DFT results

Compound	Symmetry	System	Theory	Fermi velocity averaged over the Fermi surface [×10⁵ m/s]
intermetallic Y₂Pd₂In	P4/mbm, tetragonal	r2SCAN lattice parameters and atomic positions	LAK	4.81